DFT results

Experiment gives bulk GaP (F-43m) a smallest direct gap of 2.9 eV (0 K). With PBE, we obtain for a cubic gallium phosphide(110) slab (7.8 Å film) a computed Eg (direct) of 1.861 eV.
Calculations on trigonal Ti2VFe3 (space group P-3m1) with WC yield a largest single-site spin moment (m_max) of 0.308 μ_B.